First-principles data

1. PbRhTiLi [#216]: PET-OMAD-S+D3(BJ) (machine-learned potential) V/N 15.1 Å3/atom
2. ZnAuLaAs2 [#156]: SCAN+rVV10 electronic density of states near the Fermi level (within about 0.2 eV) 0.058 states/eV per atom
3. SnZr3O8 [#121]: DFT-PBEsol (remark: doubtful: the cell and its end members may not have kept one structure) ZrO2–SnO2 mixing energy (P42/nmc endmembers as reference) -7.970 meV atom⁻¹
4. TaAlPb2O6 [#225]: DFT-PBEsol hole conductivity effective mass (directional harmonic mean) 0.430 m0, Voigt–Reuss–Hill shear modulus 97.76 GPa, polycrystalline Young's modulus (Hill) 250.1 GPa, elastic stiffness constant C11 297.8 GPa, elastic stiffness constant C12 133.9 GPa
5. MoRb3O3F3 [#146]: DFT-r2SCAN mass density 4.002 g/cm^3, mean nearest-neighbour distance 2.173 Å, lattice parameter a 6.480 Å, unit-cell parameter c 15.65 Å, average nearest-neighbor distance at the 6-coordinate Rb site 2.863 Å
6. Pd2CuSn4 [R-3m]: HSEsol V/N 20.1 Å3/atom
7. Ti2NiSi [P4/mmm]: DFT-PBEsol elastic stiffness constant C13 144.9 GPa, elastic stiffness constant C33 260.7 GPa, elastic stiffness constant C44 97.74 GPa, Poisson's ratio (Voigt–Reuss–Hill average) 0.385, vL (polycrystal) 6.210 km s⁻¹, speed of sound (shear waves, polycrystal) 2.681 km s⁻¹
8. SnGe2Sb2Te6 [R3m]: rVV10 B0 32 GPa
9. RbCl2F [#123]: DFT-PBEsol average electron effective mass 0.47 m0
10. Nb2Ta2CN [#156], (0001) plane strained biaxially by +2%: optB86b-vdW electronic density of states near the Fermi level (within about 0.2 eV) 0.396 states/eV per atom, E_strained − E_unstrained 14.98 meV atom⁻¹, direction-averaged in-plane stress σip (positive for tension) 8.733 GPa
11. AgCu2SbTe4 [I-42m], -1.5% biaxial strain in the (110) plane: MACE-MPA-0 (machine-learned potential) V/N 30.0 Å3/atom
12. Pt4La4SbAs3 [#44]: MACE-MPA-0 (machine-learned potential) formation energy per atom -1.28 eV/atom
13. Al6PtBa [#123]: DFT-HSE06 computed band gap Eg 0.00 eV
14. SnAuIn [#216]: OFR2 V/N 23.9 Å3/atom
15. MoTaS3Te [#156], (0001) plane strained biaxially by +2%: rVV10 (remark: doubtful: two programs disagree under rVV10) electronic density of states near the Fermi level (within about 0.2 eV) 0.488 states/eV per atom
16. Cu2HgGeS2Se2 [C2]: r²SCAN+rVV10 formation energy per atom -0.36 eV/atom
17. Pd5Mg [#189]: DFT-r2SCAN (remark: without LO-TO splitting) ω_max(Γ) 253 cm^-1
18. Ca2MgTeS2 [C2/c]: DFT-PBEsol hole conductivity effective mass (directional harmonic mean) 0.460 m0, Voigt–Reuss–Hill shear modulus 34.25 GPa, polycrystalline Young's modulus (Hill) 84.91 GPa, highest phonon frequency at q = 0 for the cell used in the calculation 309.7 cm^-1, Poisson's ratio (Voigt–Reuss–Hill average) 0.240, vL (polycrystal) 5.382 km s⁻¹
19. LaIBr2 [#36]: optB88-vdW (remark: without LO-TO splitting) ω_max(Γ) 165 cm^-1
20. HfTaMo2C4 [Cmmm]: DFT-r2SCAN mass density 11.29 g/cm^3, mean nearest-neighbour distance 2.210 Å, lattice parameter a 6.302 Å, b-axis length 8.897 Å, unit-cell parameter c 3.144 Å, average nearest-neighbor distance at the 6-coordinate Mo site 2.225 Å
21. Mn2Ca2Ge2C [#12]: HSE12s net magnetization 1.14 μ_B/atom
22. CsHS [P21/m], +1% biaxial strain in the (010) plane, other dimensions held: DFT-PBEsol lowest zone-center optical phonon frequency (negative if imaginary) 17.42 cm^-1, one-third of the trace of the high-frequency dielectric tensor 2.946, long-wavelength index of refraction (isotropic average) 1.716
23. ZnMg3O4 [#12]: DFT-r2SCAN lattice parameter a 9.894 Å, b-axis length 2.987 Å, unit-cell parameter c 5.168 Å, mass density 4.468 g/cm^3, mean nearest-neighbour distance 2.103 Å, angle β between the conventional lattice vectors a and c 100.1 deg
24. CV2 [#164]: rVV10 (remark: doubtful) ⟨vF⟩ 2.069 10⁵ m/s
25. Hg8S3SeTe4 [#156]: Stillinger-Weber (force field) elastic stiffness constant C44 15.71 GPa, Poisson's ratio (Voigt–Reuss–Hill average) 0.353, vL (polycrystal) 2.972 km s⁻¹, speed of sound (shear waves, polycrystal) 1.416 km s⁻¹, Debye temperature from elastic wave velocities 153.6 K
26. Pt2Ge2TeS [#4], 20 GPa: AM05 V/N 16.9 Å3/atom
27. ScBrI2 [#12]: r²SCAN+D3(BJ)+SOC (remark: doubtful) average electron effective mass 1.04 m0
28. AlAu2Mg [#194]: SOGGA V/N 17.5 Å3/atom
29. At2I [C2]: LDA (VWN) computed band gap Eg 0.76 eV
30. Zn3Ni2Pd [#123]: rev-vdW-DF2 computed band gap Eg 0.00 eV
31. W2IrPt [Pmmm]: DFT-r2SCAN lattice parameter a 2.734 Å, b-axis length 4.024 Å, unit-cell parameter c 5.479 Å, mass density 20.80 g/cm^3, mean nearest-neighbour distance 2.692 Å
32. Rb2MnI4 [I4/mmm], -2.25% biaxial strain in the (001) plane: r²SCAN+rVV10 maximum atom-resolved spin moment 4.557 μ_B